Computed values

| Crystal | Case | Method | Remark | Energy (enthalpy) relative to AbA BcB stacking [meV per unit cell] |
|---|---|---|---|---|
| R-stacked bilayer WS2 halfway between the AbA BcB and AbA CaC stackings | at 1 GPa vertical pressure, sites listed from the bottom up, capitals for anions | HSE06-D3(BJ) on r2SCAN+rVV10 geometries | not checked against measurements; sensitive to the layer spacing, which this method didn't relax | 31.04 |